First-principles data

When LiMnSe2 (P-31m, No. 162) is calculated with DFT (r2SCAN), the volume is 18.3 Å³ per atom.
When FeS (P-62m) is calculated with r²SCAN+rVV10, the largest atomic moment is 3.15 μB, the magnetisation is 0.00 T and the lead of parallel spins over the best other order is -191 meV per magnetic atom. In experiments on FeS (hexagonal), the ordered moment is 4 μB (for Fe, neutron diffraction).
We ran DFT (r2SCAN) on the (10-11) ZrMn2Ir3 surface (P-3m1, No. 164) and found that its work function is 4.31 eV.
When MgBO2F (Cmc2_1, No. 36) is calculated with G0W0 with the Bethe-Salpeter equation (from r²SCAN), the calculated optical gap by G0W0 and the Bethe-Salpeter equation is 7.22 eV, the energy of the lowest direct exciton by G0W0 and the Bethe-Salpeter equation is 7.23 eV and the calculated binding energy of the exciton that the optical gap counts is 1.46 eV.
When Mn2TcSi (I4/mmm, No. 139) is calculated with DFT (r2SCAN), the largest atomic moment is 3.24 μB, the magnetisation is 0.07 T, the size of the spin polarisation at Fermi level is 33 % and the lead of parallel spins over the best other order is -67 meV per magnetic atom.
We ran r²SCAN+rVV10 on InHfSbS5 (C2/m) and found that its volume is 23.6 Å³ per atom.
We ran r²SCAN+U on Ti2O3 (Pbcn, No. 60) and found that its largest atomic moment is 0.68 μB, its magnetisation is 0.00 T and its lead of parallel spins over the best other order is -12 meV per magnetic atom.
We ran r²SCAN+rVV10 on ZnSiP2 (P-4m2, No. 115) (spin-unpolarized) and found that its density is 3.45 g/cm³ and its cohesive energy is 3.75 eV/atom. Experiment gives ZnSiP2 (I-42d) a density of 3.39 g/cm³ (X-ray).